DFT results

At the r2SCAN+rVV10 level, α-Ta₅Si₃ (I4/mcm) shows a net magnetic moment μ of 0.00 μ_B/atom. According to DFT (r2SCAN), YUB8 (Cmmm) has a volume per atom of 10.1 Å³/atom. At the DFT (r2SCAN) level, Dy₂O₂Te (I4/mmm) shows a ΔH_f of -3.30 eV per atom. According to DFT (r2SCAN), the (101̄0) facet of potassium platinum carbide K₂PtC₂ (P3̄m1) has an E_surf of 0.28 J/m². At the DFT (r2SCAN) level, the Lu-Mn-Al compound LuMn₄Al₈ (I4/mmm) shows a volume per atom of 15.2 Å³/atom. At the r2SCAN+U level, Ni₄O₉P₂ (P2₁/c) shows a modulus of elasticity in shear of 63 GPa and a Young's modulus of 165 GPa. At the hybrid DFT (HSE06) level, Lu6WO12 (R-3) shows a theoretical minimum vertical gap between the valence and conduction bands of 4.59 eV, a theoretical band gap with SOC of 4.40 eV, a crystallographic density D_x of 9.68 g/cm^3 and a formation energy ΔE_cp relative to the most competing phases of -8 meV per atom. At the a calculation of effective masses (r2SCAN on HSE06's structure, without spin-orbit coupling) level, rutile GeO₂ shows an energy separation between the VBM and the opposite-spin valence band edge of 0.00 eV. At the r2SCAN+U level, Cu₃Mo₂O₁₀H₂ (P1̄) shows a crystallographic density D_x of 4.35 g/cm^3 and a formation energy ΔE_cp relative to the most competing phases of -9 meV per atom. In the lab, Cu3Mo2O10H2 (lindgrenite, P21/c) shows a density of 4.26 g/cm³ (single crystal, measured specific gravity). At the DFT (PBEsol) level, the Ba-Au-Bi compound BaAu₃Bi₃ (Pmmn) shows a lowest zone-center optical phonon frequency of 23 cm⁻¹, an ω_max(Γ) without LO-TO splitting of 116 cm⁻¹ and a ν(Ba) for oscillation in unison with its own images of 72.7 cm⁻¹. According to r2SCANh, the tungsten oxide W₁₇O₄₇ (P2/m) has a largest atomic magnetic moment of 0.26 μ_B and a μ_0M_s of 0.03 T. At the G₀W₀@HSE06 with spin-orbit coupling level, the scandium indium telluride ScInTe₃ (R3m) shows an E_inv (G0W0, negative for inverted bands) of 1.38 eV. According to Meep, on r2SCAN+U with the gap of HSE06, SrNi4O8 (R-3m) has an extinction ratio of the wire grid at 248 nm of 25.4 dB and a wire-grid polarizer transmittance at 248 nm of 44 %. According to DFT (r2SCAN), the Ca-Cu-In compound Ca₂CuIn₃ (Cm) has a r2SCAN electron-phonon resistivity at 300 K in the lowest-resistivity direction, including any SOC correction of 22.25 μΩ-cm. At the Boltzmann equation in r2SCAN level, the gadolinium magnesium oxide Gd₃MgO (Pm3̄m) (remark: without scattering by electrons or spins; metallic, and in good metals electrons carry most of the heat; the lattice part leaves out scattering by electrons, so may be too high) shows a max-to-min anisotropy ratio of the phonon thermal conductivity at 300 K from r²SCAN BTE calculations of 1.00, a lattice thermal conductivity along the least conductive direction at 300 K (BTE, r2SCAN) of 7.35 W/(m·K) and a mean phonon thermal conductivity at 300 K calculated with the r2SCAN functional of 7.35 W/(m·K). According to r2SCAN with the gap of G₀W₀@r2SCAN, with independent particles, double perovskite WMgBa₂O₆ (Fm3̄m) (gap: G0W0) has a maximum principal long-wavelength index of refraction of 2.04 and a Wemple–DiDomenico oscillator energy of 9.3 eV. According to Boltzmann equation in r2SCAN+U, CoFeO₅P (Pnma) has a wave-like tunneling fraction of the lattice thermal conductivity at 300 K from the Boltzmann transport equation with r2SCAN+U of 13.93 % and a mean fractional linewidth ⟨Γ/ω⟩ at T = 300 K from the r2SCAN+U phonon Boltzmann equation of 2.42 %. At the DFT (r2SCAN) level, the (121) facet of yttrium nickel boride YNi₅B₂ (Immm) (non-spin-polarized) shows a work function φ of 4.30 eV. According to r2SCAN+U, the sodium cerium molybdenum oxide NaCeMo₂O₈ (I4̄) has a crystallographic density D_x of 4.91 g/cm^3 and a formation energy ΔE_cp relative to the most competing phases of -41 meV per atom. According to DFT (r2SCAN), the lanthanum silver zinc arsenide LaAgZnAs₂ (P3m1) has a clamped-ion permittivity ε_∞ computed with the r2SCAN functional of 16.52. According to DFT (r2SCAN), NaAuGe (Pnma) has a modulus of elasticity in shear of 23 GPa and a Young's modulus of 62 GPa. At the vdW-DF3-opt2 level, Cd₂SiTe₄ (I4̄) shows a crystallographic density D_x of 5.63 g/cm^3 and a formation energy ΔE_cp relative to the most competing phases of -3 meV per atom. According to DFT (r2SCAN), the calcium manganese tantalum oxide Ca₂MnTaO₆ (P2₁/m) has a crystallographic density D_x of 5.82 g/cm^3, a formation energy ΔE_cp relative to the most competing phases of 15 meV per atom and a cohesion energy of 6.27 eV per atom. In experiments on CaMn0.5Ta0.5O3 (alloy, orthorhombic perovskite, Pnma), the density is 5.811 g/cm³ (X-ray density). According to derived from AMSET without the carriers' screening of phonons (r2SCAN's bands fitted to HSE06's, with spin-orbit coupling), and from the phonons' Boltzmann equation (r2SCAN+rVV10), ordered Mg₀.₂Zn₀.₈Te (P3m1) has a figure of merit zT at 600 K and optimal electron doping, with κ_l scaled from its 300 K value of 0.070.